[r2SCAN on r2SCAN+rVV10 geometries] TMS-functionalized α-cristobalite SiO2(101) with 2.4 O-TMS and 2.4 OH per nm², reacted HCOOH (turned into C2H5O2 (with CH3 from the slab, on Si)), surface coverage 0.61 nm⁻² (remark: one of several forms of this termination; other products may be lower): adsorption-induced vacuum level shift ΔE_vac (relative to the surface without adsorbate) = 0.06 eV